First-principles data

With r2SCAN+rVV10, we obtain for a neutral La vacancy in La2IrSi3 (Fmmm) a change of the net moment by a vacancy of 0.00 μB.

Calculations on a neutral oxygen vacancy defect in monoclinic Pb3HgRu4O14 (C2, No. 5) with r2SCAN meta-GGA yield a change of the net moment by a vacancy of 0.11 μB.

Calculations on a neutral O vacancy in AgCuAl2O4 (P-6m2) with HSE06 hybrid DFT yield a change of the net moment by a vacancy of 0.00 μB.

Calculations on a neutral oxygen vacancy defect in orthorhombic Pb5Zr2Ti3O15 (Pmm2, No. 25) with HSE06 hybrid DFT yield a change of the net moment by a vacancy of 0.00 μB.

With r2SCAN meta-GGA, we obtain for a neutral Ag vacancy in Sc10Pt4Cu3Ag3Sn6Sb4 (P2) a change of the net moment by a vacancy of 0.00 μB.

Calculations on a neutral indium vacancy defect in orthorhombic Ca3InP3 (Pnma, No. 62) with r2SCAN meta-GGA (remark: unsure) yield a change of the net moment by a vacancy of 0.00 μB.

With r2SCAN meta-GGA, we obtain for a neutral oxygen vacancy defect in cubic RbBa7Lu4Bi4O24 (P-43m, No. 215) a change of the net moment by a vacancy of 0.00 μB.

Calculations on a neutral nickel vacancy defect in tetragonal Ni7FeO8 (I4/mmm, No. 139) with r2SCAN+U yield a change of the net moment by a vacancy of 0.00 μB.

Calculations on a neutral holmium vacancy defect in orthorhombic HoIrGe (Pnma, No. 62) with r2SCAN meta-GGA (remark: 4f moments left out) yield a change of the net moment by a vacancy of 0.00 μB.

Calculations on a neutral aluminum vacancy defect in cubic Na3Al3Sb4 (I-43d, No. 220) with r2SCAN+rVV10 yield a change of the net moment by a vacancy of 2.99 μB.

Calculations on a neutral oxygen vacancy defect in monoclinic Ag8Ir8O27 (Pm, No. 6) with r2SCAN meta-GGA yield a change of the net moment by a vacancy of 1.39 μB.

With r2SCAN meta-GGA, we obtain for a neutral nitrogen vacancy defect in monoclinic Li2ScHfN3 (P2_1/m, No. 11) a change of the net moment by a vacancy of 0.00 μB.

With r2SCAN+rVV10, we obtain for a neutral indium vacancy defect in orthorhombic ordered In0.5Ga0.5As (Pna2_1, No. 33) a change of the net moment by a vacancy of 0.00 μB.

Calculations on a neutral silver vacancy defect in cubic Ag3VSe4 (P-43m, No. 215) with r2SCAN+rVV10 yield a change of the net moment by a vacancy of 0.00 μB.

With r2SCAN meta-GGA, we obtain for a neutral sulfur vacancy defect in rhombohedral Co3InSnS2 (R-3m, No. 166) a change of the net moment by a vacancy of 4.1 μB.

With r2SCAN meta-GGA, we obtain for a neutral oxygen vacancy defect in tetragonal Zr15GeO32 (I-42m, No. 121) a change of the net moment by a vacancy of 0.00 μB.

Calculations on a neutral cadmium vacancy defect in orthorhombic K2Cd3Te4 (Pnma, No. 62) with r2SCAN+rVV10 yield a change of the net moment by a vacancy of 0.00 μB.

Calculations on a neutral nitrogen vacancy defect in rhombohedral Mo6NiZn3N2 (R32, No. 155) with r2SCAN meta-GGA yield a change of the net moment by a vacancy of 0.00 μB.

Calculations on a neutral palladium vacancy defect in hexagonal ordered Hf0.5Ti0.5Pd3 (P6_3/mmc, No. 194) with r2SCAN meta-GGA yield a change of the net moment by a vacancy of 0.00 μB.

With r2SCAN meta-GGA, we obtain for a neutral nitrogen vacancy defect in trigonal Li17Zr9N17 (P3m1, No. 156) a change of the net moment by a vacancy of 1 μB.

With r2SCAN+rVV10, we obtain for a neutral cadmium vacancy defect in orthorhombic Cs2HgCd2Te4 (Ibam, No. 72) a change of the net moment by a vacancy of 0.00 μB.

Calculations on a neutral tellurium vacancy defect in monoclinic Sr9Bi2Te6 (C2/m, No. 12) with r2SCAN+rVV10 yield a change of the net moment by a vacancy of 0.00 μB.

Calculations on a neutral oxygen vacancy defect in cubic K2BiPaO6 (F-43m, No. 216) with r2SCAN meta-GGA yield a change of the net moment by a vacancy of 0.00 μB.

With r2SCAN+rVV10, we obtain for a neutral Zn vacancy in Bi2ZnTe2S2 (R-3m) a change of the net moment by a vacancy of 0.00 μB.

Calculations on a neutral nickel vacancy defect in trigonal Sc3NiPt2 (P-3m1, No. 164) with r2SCAN meta-GGA yield a change of the net moment by a vacancy of 0.00 μB.

Calculations on a neutral Mn vacancy in MnCo4Al5 (P4/mmm) with r2SCAN meta-GGA yield a change of the net moment by a vacancy of 1.77 μB.

With r2SCAN meta-GGA, we obtain for a neutral holmium vacancy defect in hexagonal HoIrSn (P-62m, No. 189) (remark: 4f moments left out) a change of the net moment by a vacancy of 0.00 μB.

With r2SCAN meta-GGA, we obtain for a neutral oxygen vacancy defect in cubic Lu3Al5O12 (Ia-3d, No. 230) a change of the net moment by a vacancy of 0.00 μB.

Calculations on a neutral oxygen vacancy defect in orthorhombic TaO(AsO4) (Pnma, No. 62) with r2SCAN meta-GGA yield a change of the net moment by a vacancy of 0.00 μB.

With r2SCAN+rVV10, we obtain for a neutral tellurium vacancy defect in tetragonal Li13AlSi2Te4 (P-4m2, No. 115) a change of the net moment by a vacancy of 0.00 μB.

Calculations on a neutral Cu vacancy in ScHf4Ir2Cu3Sn5 (C2) with r2SCAN meta-GGA yield a change of the net moment by a vacancy of 0.00 μB.

Calculations on a neutral nitrogen vacancy defect in orthorhombic MgScHfN3 (Imm2, No. 44) with r2SCAN meta-GGA yield a change of the net moment by a vacancy of 0.00 μB.